DFT results

NiAs-type barium monoxide, -1% biaxial strain parallel to (10-10); rigid-ion Morse (force field); lowest optical phonon at the zone centre (negative if imaginary): 86.78 cm⁻¹
Cd5 S4 Te1 (I-4m2); GGA-PBEsol; lowest optical phonon at the zone centre (negative if imaginary): 29.75 cm⁻¹; mean lattice thermal conductivity at 300 K: 4.439 W/(m K); lattice thermal conductivity across the c axis at 300 K: 5.172 W/(m K); mean lattice thermal conductivity at 300 K with a single isotope of each element: 4.545 W/(m K)